1. gas-phase conversion of HfI4 to Hf(SiH3)I3 via silylation by Si2H6 with release of SiH3I: ωB97X-D3(BJ) singlet TS entropy relative to isolated reactants (T = 298 K, p = 1 bar) -168.4 J/(mol K), ZPE contribution to ΔH‡ relative to the separated reactants on the singlet surface 6.0 kJ mol⁻¹
2. the gas-phase reaction SiCl3(CH2CH2CH3) + Si(OH)(OSiH3)3 → SiCl2(OH)(CH2CH2CH3) + SiCl(OSiH3)3, second reactant: a molecular model of a lone silanol; surface modeled: silica: ωB97X-D3(BJ) singlet TS entropy relative to isolated reactants (T = 298 K, p = 1 bar) -244.3 J/(mol K), ZPE contribution to ΔH‡ relative to the separated reactants on the singlet surface 9.4 kJ mol⁻¹
3. Al(C2H5)3 + SiH2Cl2 → Al(C2H5)2Cl + SiH2ClCH2CH3 (gas-phase ligand exchange): ωB97X-D3(BJ) singlet TS entropy relative to isolated reactants (T = 298 K, p = 1 bar) -203.1 J/(mol K), ZPE contribution to ΔH‡ relative to the separated reactants on the singlet surface 9.9 kJ mol⁻¹
4. the gas-phase abstraction Al(C2H5)3 + OH → Al(C2H4)(C2H5)2 + H2O: ωB97X-D3(BJ) activation entropy at 298 K and 1 bar relative to the separated reactants on the doublet surface -155.3 J/(mol K), vibrational zero-point component of Δ‡H on the doublet PES referenced to the separated reactants -0.6 kJ mol⁻¹